## amorphous InZnO_x (In/Zn = 1/3), O atom (neighbours Zn at 1.98 Å (which has 4 O), Zn at 1.99 Å (4 O), Zn at 2.06 Å (3 O), In at 2.10 Å (5 O); 2.74 Å from the defect) at an O vacancy (charge 0; the missing O was bonded to 2 In and 2 Zn; nearest metals Zn at 1.6 Å, Zn at 1.8 Å, In at 1.9 Å, In at 2.8 Å and Zn at 2.9 Å)
r2SCAN ΔSCF results
remark: not checked against measurements; a learned potential made the glass
core-level O 1s binding-energy shift (relative to its element's mean in the defect-free film): 0.21 eV

## non-crystalline In–Ga–Zn oxide with [In]:[Ga]:[Zn] = 1:1:4, O atom (of a hydroxyl; neighbours Zn at 1.94 Å (which has 4 O), In at 2.06 Å (3 O); H at 1.015 Å; 1.01 Å from the defect) at interstitial H (charge -1; as a hydroxyl; nearest metals Zn at 2.2 Å, Zn at 2.3 Å, In at 2.5 Å, Zn at 2.7 Å and Zn at 2.9 Å)
HSE06 ΔSCF on r2SCAN geometries results
remark: a learned potential made the glass; metals trap two of the electrons, and in HSE06 such forms are almost never as stable as charge +1; includes a lasting rearrangement of the glass; without the cell's charged background, about 0.2 eV higher per unit of positive charge
core-level O 1s binding-energy shift (relative to its element's mean in the defect-free film): 0.52 eV

## N-incorporated SiO$_2$ on Si(001), O atom (bonded to 2 Si at 1.64 Å with an angle of 133°; 2.9 Å from the defect's centre; 0.2 Å into the amorphous SiO2 from the interface) at a regular Si-Si bond with added F (charge +1; 1.2 Å into the Si from the interface) in a stack
r2SCAN ΔSCF on HSE06 geometries results
remark: atoms' shifts narrowly missed their lab check; one small model of the interface
core-level O 1s binding-energy shift (relative to the same atom without the defect): 0.80 eV

## amorphous InGaZnO4 (cooled at 270 K/ps), O atom (neighbours Ga at 1.82 Å (which has 4 O), Zn at 1.88 Å (4 O), Zn at 2.14 Å (4 O), In at 2.26 Å (5 O); 2.81 Å from the defect) at an O vacancy holding two H (charge 0; as two H on metals; the missing O was bonded to 2 In and 1 Ga; nearest metals Ga at 1.8 Å, In at 2.3 Å, Zn at 2.8 Å, In at 2.9 Å and Zn at 3.5 Å)
r2SCAN ΔSCF results
remark: not checked against measurements; a learned potential made the glass; includes a lasting rearrangement of the glass
core-level O 1s binding-energy shift (relative to its element's mean in the defect-free film): 0.42 eV

## monoclinic HfO2(001) on amorphous SiO2, O atom (bonded to 1 Si at 1.60 Å and 1 Hf at 1.96 Å with an angle of 131°; 5.5 Å from the defect's centre; 0.6 Å into the amorphous SiO2 from the interface) at interstitial H (charge -1; 0.8 Å into the amorphous SiO2 from the interface) in a stack
r2SCAN ΔSCF on HSE06 geometries results
remark: atoms' shifts narrowly missed their lab check; one small model of the interface
core-level O 1s binding-energy shift (relative to the same atom without the defect): -0.22 eV

## bare RuAl(110), O atom (in C5MoO5; bonded to C, and to Ru of the surface; one of 2 alike) of reacted Mo(CO)6 (split into C5MoO5 (on Al and Ru) and CO (on Al and Ru)), coverage 1.00 per nm²
r2SCAN ΔSCF on r2SCAN+rVV10 geometries results
remark: not checked against measurements; other products may be lower
core-level O 1s binding-energy shift (relative to O bonded to C in gaseous hexacarbonylmolybdenum, after adding the adsorbate-free surface's work function): -4.28 eV
initial-state part of the O 1s shift (relative to O bonded to C in gaseous hexacarbonylmolybdenum, after adding the adsorbate-free surface's work function): -1.26 eV
final-state (screening) part of the O 1s shift (relative to O bonded to C in gaseous hexacarbonylmolybdenum, after adding the adsorbate-free surface's work function): -3.02 eV

## monoclinic zirconia (space group P2$_1$/c), Cd$_{\mathrm{Zr}}$ center, charge 0, atom: O with 1 O at 1.48 Å and 2 Zr at 2.13 to 2.31 Å, 3.1 Å from the defect
PBEsol ΔSCF on r2SCAN geometries results
remark: such values missed their lab check; less sure, as charge may have moved towards the hole
core-level O 1s binding-energy shift (relative to the same site in the perfect crystal): 2.57 eV
core-level O 1s binding-energy shift (relative to the mean over O's sites in the perfect crystal): 2.35 eV

## bare (0001) surface of α-Al$_2$O$_3$, O atom (in C5H7O2; bonded to C, and to Al of the surface; accepting an H bond from O; one of 2 alike) of reacted acetylacetone (enol) (split into C5H7O2 (on Al) and H (on O)), coverage 0.73 × 10¹⁴ cm⁻²
r2SCAN ΔSCF on r2SCAN+rVV10 geometries results
remark: not checked against measurements; other products may be lower
core-level O 1s binding-energy shift (relative to O bonded to C in gaseous Hacac): 0.21 eV
initial-state part of the O 1s shift (relative to O bonded to C in gaseous Hacac): 1.15 eV
final-state (screening) part of the O 1s shift (relative to O bonded to C in gaseous Hacac): -0.94 eV

## amorphous HfO$_2$ with 6.7 OH groups/nm², O atom (bonded to O and 2 Hf of the surface) of adsorbed atomic O, coverage 0.84 × 10¹⁴ cm⁻²
PBEsol ΔSCF on r2SCAN+rVV10 geometries results
remark: not checked against measurements; one small patch, and a learned potential made the glass; a bond of the surface opens; less sure, as electrons probably drifted into a level that the hole pulls down
core-level O 1s binding-energy shift (relative to O bonded to 2 H in gaseous H2O): -3.36 eV

## SiO2 on Si0.75Ge0.25(110) strained to Si, O atom (bonded to 3 Si at 1.77 to 1.81 Å; 1.8 Å from the defect's centre; 3.7 Å into the amorphous SiO2 from the interface) at a Si dangling bond (backed by three O) (charge +1; 4.0 Å into the amorphous SiO2 from the interface) in a stack
HSE06 ΔSCF results
remark: atoms' shifts narrowly missed their lab check; one small model of the interface; atoms move off their sites
core-level O 1s binding-energy shift (relative to the mean line inside the amorphous SiO2 without the defect): 2.69 eV

## α-quartz silica (space group P3$_2$21), Sn$_{\mathrm{Si}}$–F$_{\mathrm{i}}$ pair, charge -1, atom: O with 1 Si at 1.59 Å and 1 Sn at 1.96 Å, 2.0 Å from the defect
HSE06 ΔSCF on r2SCAN geometries results
remark: such values missed their lab check
core-level O 1s binding-energy shift (relative to the perfect crystal): -2.21 eV

## amorphous In-Zn oxide (In:Zn = 2:1), O atom (neighbours In at 2.08 Å (which has 6 O), In at 2.10 Å (5 O), In at 2.23 Å (3 O); 2.43 Å from the defect) at an O vacancy holding one H (charge -1; as H on metal; the missing O was bonded to 3 In; nearest metals In at 1.5 Å, In at 2.1 Å, In at 2.4 Å, Zn at 2.4 Å and In at 3.6 Å)
r2SCAN ΔSCF results
remark: not checked against measurements; a learned potential made the glass; it may ionize in a larger cell; metals trap two of the electrons, and in HSE06 such forms are almost never as stable as charge +1; includes a lasting rearrangement of the glass; without the cell's charged background, about 0.2 eV higher per unit of positive charge
core-level O 1s binding-energy shift (relative to its element's mean in the defect-free film): -0.68 eV

## Ir(111), with a quarter layer of O in fcc hollows (2×2), O atom (bonded to N) of intact adsorbed NO, coverage 0.98 per nm²
PBEsol ΔSCF on r2SCAN+rVV10 geometries results
remark: not checked against measurements
core-level O 1s binding-energy shift (relative to O bonded to 2 H in gaseous H2O, after adding the adsorbate-free surface's work function): -1.31 eV

## Si$_2$N$_2$O film on the Si(001) substrate, O atom (bonded to 2 Si at 1.60 to 1.62 Å with an angle of 116°; 2.6 Å from the defect's centre; 4.1 Å into the amorphous Si2N2O from the interface) at a Si dangling bond (backed by two N and one O) with added OH (charge 0; 3.9 Å into the amorphous Si2N2O from the interface) in a stack
PBEsol ΔSCF on HSE06 geometries results
remark: atoms' shifts narrowly missed their lab check; one small model of the interface
core-level O 1s binding-energy shift (relative to the mean line inside the amorphous Si2N2O without the defect): 0.73 eV
initial-state part of the O 1s shift (relative to the mean line inside the amorphous Si2N2O without the defect): 0.61 eV
final-state (screening) part of the O 1s shift (relative to the mean line inside the amorphous Si2N2O without the defect): 0.12 eV

## Cl-terminated Si(100)-(2×1) (one Cl per dimer atom), O atom (in CH2O2; bonded to C, and to Si of the surface) of reacted HCOOH (inserted into a surface Si-Si bond), coverage 0.85 × 10¹⁴ cm⁻²
HSE06 ΔSCF on r2SCAN+rVV10 geometries results
remark: not checked against measurements; other products may be lower
core-level O 1s binding-energy shift (relative to O bonded to C in gaseous HCOOH): -1.53 eV

## amorphous HfO$_2$ on an amorphous In$_2$O$_3$ substrate, O atom (bonded to 1 H at 0.97 Å, 2 In at 2.13 to 2.18 Å and 1 Hf at 2.49 Å; bonded to the added H; 0.7 Å into the amorphous In2O3 from the interface) at an O vacancy with added 2 H (charge +4; 2.1 Å into the amorphous In2O3 from the interface) in a stack
HSE06 ΔSCF results
remark: atoms' shifts narrowly missed their lab check; one small model of the interface; the passivant doesn't stay bonded at the defect
core-level O 1s binding-energy shift (relative to the mean line inside the amorphous In2O3 without the defect): 2.83 eV